Computed values

[r²SCAN] Y4PtIn (space group #216), (211) facet: surface energy γ = 1.2 J m⁻²
[r²SCAN] ZrFe3Si2 (space group P6/mmm), (10-10) surface: surface energy γ = 2.4 J m⁻²
[r²SCAN] SrGa2O4 (strontium gallate) (space group #173), (10-10) facet: surface energy γ = 1.3 J m⁻²
[r²SCAN+rVV10] Li2CuSb (space group #216), (110) facet: surface energy γ = 0.7 J m⁻²
[r²SCAN] La2Pd3Si (space group R-3m), (20-25) surface: surface energy γ = 0.9 J m⁻²
[r²SCAN] Ag2CdSnTe4 (space group #82), (101) facet: surface energy γ = 0.3 J m⁻²
[r²SCAN+rVV10] ottemannite tin sesquisulfide (space group #62), (103) facet: surface energy γ = 0.3 J m⁻²
[r²SCAN] Na2CuP (space group #63), (110) facet: surface energy γ = 0.5 J m⁻²
[r²SCAN] Ag2HgSiTe2Se2 (space group #5), (110) facet: surface energy γ = 0.3 J m⁻²
[r²SCAN] W (space group Pm-3n), (110) surface: surface energy γ = 3.8 J m⁻²; vs experimental value: W (Im-3m): mean surface energy = 2.8 J/m² (crystal-vapor)
[r²SCAN] A15 Zr3Sn, (221) facet: surface energy γ = 1.6 J m⁻²
[r²SCAN] Nb2CuSi2 (space group #127), (301) facet: surface energy γ = 1.9 J m⁻²
[r²SCAN] Hf8Ni4N (space group #74), (031) facet, NSP calculation: surface energy γ = 2.3 J m⁻²
[r²SCAN] Ba2SiSe4 (space group #11), (10-1) facet: surface energy γ = 0.2 J m⁻²
[r²SCAN] AgVS2 (space group #194), (10-12) facet: surface energy γ = 0.9 J m⁻²
[r²SCAN+rVV10] Bi3GeS6 (space group #36), (201) facet: surface energy γ = 0.3 J m⁻²
[r²SCAN] Fe13Rh3 (space group #123), (101) facet: surface energy γ = 2.4 J m⁻²
[r²SCAN+rVV10] HfWSi (space group #62), (102) facet: surface energy γ = 3.1 J m⁻²
[r²SCAN+U] K6Co2O7 (space group #14), (10-2) facet: surface energy γ = 0.3 J m⁻²
[r²SCAN] CaAgPO4 (space group Cmcm), (111) surface: surface energy γ = 0.7 J m⁻²
[r²SCAN+rVV10] TiTa6Mo5 (space group Cmmm), (010) surface: surface energy γ = 3.0 J m⁻²
[r²SCAN+rVV10] CuAlTeSe (space group Cc), (20-1) surface: surface energy γ = 0.6 J m⁻²
[r²SCAN] Hf2VIr3 (space group R-3m), (0001) surface: surface energy γ = 2.7 J m⁻²
[r²SCAN+rVV10] wurtzite lanthanum nitride (space group #186), (11-20) facet: surface energy γ = 1.0 J m⁻²